First-principles data

compound  symmetry  case  method  result
In4N2PAs  Pm  +6.75% shear strain between [010] and [001]  r2SCAN  average nearest-neighbor distance 2.273 Å; minimum first-shell coordination distance d_min of In 2.165 Å; longest In–neighbour distance in the first coordination sphere 2.575 Å
Ba2IrCu  R3m  +1.5% biaxial strain in the (0001) plane  mBEEF  theoretical energy band gap 0.00 eV
Ca3SbBr3  Pm-3m  -  PBEsol  hole effective mass (harmonic mean over directions) 0.305 m_e; modulus of rigidity (Hill average) 20.71 GPa; E_Hill 51.39 GPa; C11 79.40 GPa; C12 9.82 GPa
LaTi2Si2N  I4/mmm  -  r2SCAN+D3(BJ)  N(E) within ~0.2 eV of E_F 0.884 states/eV per atom
Cu5Ge  R32  biaxially strained by +1.6% in the (0001) plane  r2SCAN  cell volume per atom 12.2 Å³/atom
CdIn2SeTe3  P1  -  r2SCAN  average electron effective mass 0.14 m_e
MgZnO2  Pmmn  -1.5% biaxial strain in the (100) plane  r2SCAN  lattice parameter a 3.033 Å; unit-cell parameter b 4.168 Å; cell length c 5.899 Å; mass per unit volume 5.418 g/cc; average nearest-neighbor distance 2.084 Å; minimum first-shell coordination distance d_min of O 2.084 Å
ScPt2Zn  I4/mmm  -  rev-vdW-DF2  N(E) within ~0.2 eV of E_F 0.296 states/eV per atom; average band velocity magnitude at E_F 7.296 10⁵ m/s